First-principles data

ordered Sr$_{0.25}$Ca$_{0.75}$SnO$_{3}$ in No. 6, V$_\text{O}^{×}$ center (site 8 of 8), supercell of 40 atoms
functional: HSE06
largest shift of a host atom: 0.220 Å

A15 Fe in No. 223, (001) slab, film thickness 11.6 Å
functional: BEEF-vdW
remark: doubtful: it includes the strain energy of another functional's geometry
surface energy: 2.29 J/m²
measured: Fe (phase not stated): mean surface energy 1.95 J/m² (crystal-vapor)

La5Ga2 in C2/c
functional: SCAN+rVV10
density of states within about 0.4 eV of the Fermi level: 1.077 states/eV per atom

Pd$_{3}$NiCu$_{2}$ in No. 123, V$_\text{Pd}^{×}$ center (next to 8 Cu), supercell of 24 atoms
functional: r2SCAN
density of states within about 0.4 eV of the Fermi level: 0.647 states/eV per atom
spin polarisation near the Fermi level: -47.32 %
net spin moment of the cell: 5.831 μB
largest spin moment on one atom: 1.092 μB

CdPtRh$_{2}$O$_{6}$ in No. 65, S$_\text{O}$ center (2-fold site), 1 of 24 replaced
functional: r2SCAN
substitution energy: 1.84 eV

CoPt$_{2}$Ni in No. 25, (110) slab, film thickness 6.5 Å
functional: HSE06
remark: doubtful: the cells may be in different spin or electronic states, so their differences needn't come from the stated change
density of states within about 0.2 eV of the Fermi level: 0.327 states/eV per atom
spin polarisation near the Fermi level: -17.53 %
largest spin moment on one atom: 2.506 μB

Ta$_{2}$RuPt in No. 12
functional: PBEsol
formation energy: -0.45 eV per atom

ordered Mg$_{1.5}$Zn$_{0.5}$SnO$_{3}$ in No. 6, Pb$_\text{Sn}$ center (site 1 of 2), 1 of 4 replaced
functional: r2SCAN+D3(BJ)
lattice constant a: 3.748 Å
lattice constant b: 4.121 Å
lattice constant c: 9.860 Å
mean distance from the doped site to its 4 nearest neighbours: 2.413 Å
change in volume per atom: 0.763 %

B-Ta$_{2}$O$_{5}$ in No. 15, Zn$_\text{Ta}$ center, 1 of 12 replaced
functional: SevenNet-0+D3(BJ) (machine-learned potential)
substitution energy: 10.56 eV

RhPt$_{2}$, (001) film, ~12 Å thick
functional: PBEsol
density of states within about 0.2 eV of the Fermi level: 1.926 states/eV per atom

Rb$_{2}$MgCl$_{2}$I$_{2}$ in No. 139, (100) slab, film thickness 7.6 Å
functional: HISS+SOC
electron affinity: 1.79 eV

Y$_{2}$NiZnO$_{6}$ in No. 148
functional: r2SCAN
lattice constant a: 5.432 Å
lattice constant c: 12.55 Å

FeNiSe4 in C2/m, sheet, 2 layers
functional: r2SCAN+rVV10
net magnetic moment: 0.28 μB per atom

ordered Ba$_{0.5}$Sr$_{1.5}$Sb$_{2}$O$_{7}$ in No. 38
functional: MACE-MPA-0 (machine-learned potential)
formation energy: -2.17 eV per atom

Cu2ZnGeS2Se2 in Fmm2, neutral Ge vacancy, 32-atom cell, from the pure elements
functional: r2SCAN+rVV10
formation energy: 2.71 eV

Ti$_{6}$Mo$_{2}$SiC$_{3}$ in No. 5
functional: OFR2
density of states within about 0.4 eV of the Fermi level: 0.622 states/eV per atom

TiRuNiAl in No. 216
functional: PBEsol
density of states within about 0.4 eV of the Fermi level: 0.687 states/eV per atom

Ag$_{2}$GaAl$_{4}$ in No. 166, Pb$_\text{Ag}$ center, 1 of 8 replaced
functional: r2SCAN
substitution energy: 1.52 eV

ZrAg2In in Fm-3m, (110) surface, 4.7 Å film
functional: r2SCAN
surface energy: 1.10 J/m²

LaAg4Zn in F-43m
functional: vdW-DF3-opt2
density of states within about 0.4 eV of the Fermi level: 0.456 states/eV per atom

La$_{4}$Ni$_{3}$Sb$_{8}$ in No. 42, Cd$_\text{Sb}$ center (site 3 of 3), 1 of 16 replaced
functional: MACE-MPA-0 (machine-learned potential)
substitution energy: 1.21 eV

CoCu in No. 166, (10$\bar{1}$1) slab, film thickness 4.3 Å
functional: HISS
remark: doubtful: it includes the strain energy of another functional's geometry
surface energy: 1.56 J/m²

FePt$_{2}$ in No. 189, (10$\bar{1}$0) slab, film thickness 12.7 Å
functional: PBEsol
density of states within about 0.2 eV of the Fermi level: 0.853 states/eV per atom
spin polarisation near the Fermi level: -43.56 %
largest spin moment on one atom: 3.188 μB

Tl5HgNb2S8 in C2, close pair
functional: PBEsol
interaction energy of the pair (negative for attraction): -0.763 eV